compound  space group  functional  remark  result
NbS3-I  P-1  r²SCAN+SOC  The undoped crystal's own electrons and holes change the coefficient by 10 μV/K or more up to 10¹⁹ per cm³ at 600 K and up to 10²⁰ at 900 K, and the second set's often at heavier doping and lower temperature too. Those values, of which some even have their sign reversed, hang on the gap, and on giving electrons and holes the same relaxation time. r2SCAN usually makes a gap too narrow. HSE06 gives these bands a gap of 1.09 eV  undoped conductivity over relaxation time (best conducting, 300 K) 0.0010 ×10¹⁸ per Ω m s; undoped conductivity over relaxation time (best conducting, 600 K) 0.26 ×10¹⁸ per Ω m s; undoped conductivity over relaxation time (best conducting, 900 K) 2.1 ×10¹⁸ per Ω m s; undoped conductivity over relaxation time (second, 300 K) 0.00067 ×10¹⁸ per Ω m s; undoped conductivity over relaxation time (second, 600 K) 0.15 ×10¹⁸ per Ω m s; undoped conductivity over relaxation time (second, 900 K) 1.1 ×10¹⁸ per Ω m s
LiBa2Si3  Fddd  r²SCAN+SOC  The undoped crystal's own electrons and holes change the coefficient by 10 μV/K or more up to 10¹⁹ per cm³ at 300 K, up to 10²⁰ at 600 K and up to 10²¹ at 900 K, and the second set's often at heavier doping and lower temperature too. Those values, of which some even have their sign reversed, hang on the gap, and on giving electrons and holes the same relaxation time. r2SCAN usually makes a gap too narrow. HSE06 gives these bands a gap of 0.35 eV  undoped conductivity over relaxation time (a, 300 K) 0.057 ×10¹⁸ per Ω m s; undoped conductivity over relaxation time (a, 600 K) 1.0 ×10¹⁸ per Ω m s; undoped conductivity over relaxation time (a, 900 K) 3.0 ×10¹⁸ per Ω m s; undoped conductivity over relaxation time (b, 300 K) 0.069 ×10¹⁸ per Ω m s; undoped conductivity over relaxation time (b, 600 K) 1.5 ×10¹⁸ per Ω m s; undoped conductivity over relaxation time (b, 900 K) 4.5 ×10¹⁸ per Ω m s
tetragonal SrMgBiF  P4/nmm, #129  r²SCAN+SOC  The undoped crystal's own electrons and holes change the coefficient by 10 μV/K or more up to 10¹⁸ per cm³ at 900 K, and the second set's often at heavier doping and lower temperature too. Those values hang on the gap, and on giving electrons and holes the same relaxation time. r2SCAN usually makes a gap too narrow. HSE06 gives these bands a gap of 0.78 eV  undoped conductivity over relaxation time (a, 600 K) 0.0047 ×10¹⁸ per Ω m s; undoped conductivity over relaxation time (a, 900 K) 0.094 ×10¹⁸ per Ω m s; undoped conductivity over relaxation time (c, 600 K) 0.00071 ×10¹⁸ per Ω m s; undoped conductivity over relaxation time (c, 900 K) 0.018 ×10¹⁸ per Ω m s
orthorhombic Ag2GeTeS2  Imm2, #44  HSE06+SOC  -  undoped conductivity over relaxation time (a, 600 K) 0.00061 ×10¹⁸ per Ω m s; undoped conductivity over relaxation time (a, 900 K) 0.032 ×10¹⁸ per Ω m s; undoped conductivity over relaxation time (b, 600 K) 9.3e-05 ×10¹⁸ per Ω m s; undoped conductivity over relaxation time (b, 900 K) 0.0035 ×10¹⁸ per Ω m s; undoped conductivity over relaxation time (c, 600 K) 0.00023 ×10¹⁸ per Ω m s; undoped conductivity over relaxation time (c, 900 K) 0.0095 ×10¹⁸ per Ω m s
monoclinic ordered Hg0.5Cd0.5Te  Cm, #8  r²SCAN+SOC  The undoped crystal's own electrons and holes change the coefficient by 10 μV/K or more up to 10¹⁸ per cm³ at 300 K, up to 10¹⁹ at 600 K and up to 10¹⁹ at 900 K, and the second set's often at heavier doping and lower temperature too. Those values, of which some even have their sign reversed, hang on the gap, and on giving electrons and holes the same relaxation time. r2SCAN usually makes a gap too narrow. HSE06 gives these bands a gap of 0.46 eV  undoped conductivity over relaxation time (best conducting, 300 K) 0.13 ×10¹⁸ per Ω m s; undoped conductivity over relaxation time (best conducting, 600 K) 0.64 ×10¹⁸ per Ω m s; undoped conductivity over relaxation time (best conducting, 900 K) 1.4 ×10¹⁸ per Ω m s; undoped conductivity over relaxation time (second, 300 K) 0.13 ×10¹⁸ per Ω m s; undoped conductivity over relaxation time (second, 600 K) 0.62 ×10¹⁸ per Ω m s; undoped conductivity over relaxation time (second, 900 K) 1.4 ×10¹⁸ per Ω m s
CuAl2AsSe2  I-4m2  HSE06+SOC  -  undoped conductivity over relaxation time (900 K) 8.2e-05 ×10¹⁸ per Ω m s
tetragonal Ta3Ru5B2  P4/mbm, #127  HSE06+SOC  -  undoped conductivity over relaxation time (300 K) 170 ×10¹⁸ per Ω m s; undoped conductivity over relaxation time (600 K) 170 ×10¹⁸ per Ω m s; undoped conductivity over relaxation time (900 K) 170 ×10¹⁸ per Ω m s
monoclinic tantalum triselenide (TaSe3)  P21/m, #11  r²SCAN+SOC  The undoped crystal's own electrons and holes change the coefficient by 10 μV/K or more up to 10²⁰ per cm³ at 300 K, up to 10²¹ at 600 K and up to 10²¹ at 900 K, and the second set's often at heavier doping and lower temperature too. Those values hang on the overlap, and on giving electrons and holes the same relaxation time. r2SCAN can close a real gap. HSE06 gives these bands no gap  undoped conductivity over relaxation time (300 K) 13 ×10¹⁸ per Ω m s; undoped conductivity over relaxation time (600 K) 17 ×10¹⁸ per Ω m s; undoped conductivity over relaxation time (900 K) 19 ×10¹⁸ per Ω m s
TlDyTe2  R-3m  r²SCAN+SOC  The undoped crystal's own electrons and holes change the coefficient by 10 μV/K or more up to 10¹⁸ per cm³ at 900 K, and the second set's often at heavier doping and lower temperature too. Those values hang on the gap, and on giving electrons and holes the same relaxation time. r2SCAN usually makes a gap too narrow. In the DFT code and without spin-orbit coupling, HSE06 gives these bands a gap of 0.95 eV  undoped conductivity over relaxation time (a, 600 K) 0.015 ×10¹⁸ per Ω m s; undoped conductivity over relaxation time (a, 900 K) 0.21 ×10¹⁸ per Ω m s; undoped conductivity over relaxation time (c, 600 K) 0.014 ×10¹⁸ per Ω m s; undoped conductivity over relaxation time (c, 900 K) 0.19 ×10¹⁸ per Ω m s
hexagonal tungsten disulfide (WS2)  P-6m2, #187  HSE06+SOC  -  undoped conductivity over relaxation time (900 K) 0.00044 ×10¹⁸ per Ω m s
monoclinic Sc2SnTe4  C2/m, #12  r²SCAN+SOC  The undoped crystal's own electrons and holes change the coefficient by 10 μV/K or more up to 10¹⁹ per cm³ at 300 K, up to 10²⁰ at 600 K and up to 10²⁰ at 900 K, and the second set's often at heavier doping and lower temperature too. Those values, of which some even have their sign reversed, hang on the gap, and on giving electrons and holes the same relaxation time. r2SCAN usually makes a gap too narrow. HSE06 gives these bands a gap of 0.27 eV  undoped conductivity over relaxation time (300 K) 0.92 ×10¹⁸ per Ω m s; undoped conductivity over relaxation time (600 K) 3.4 ×10¹⁸ per Ω m s; undoped conductivity over relaxation time (900 K) 6.8 ×10¹⁸ per Ω m s
orthorhombic Ca2AuN  Cmcm, #63  r²SCAN+SOC  The undoped crystal's own electrons and holes change the coefficient by 10 μV/K or more up to 10²⁰ per cm³ at 300 K, up to 10²⁰ at 600 K and up to 10²¹ at 900 K, and the second set's often at heavier doping and lower temperature too. Those values, of which some even have their sign reversed, hang on the overlap, and on giving electrons and holes the same relaxation time. r2SCAN can close a real gap. HSE06 gives these bands no gap  undoped conductivity over relaxation time (c, 300 K) 35 ×10¹⁸ per Ω m s; undoped conductivity over relaxation time (c, 600 K) 43 ×10¹⁸ per Ω m s; undoped conductivity over relaxation time (c, 900 K) 50 ×10¹⁸ per Ω m s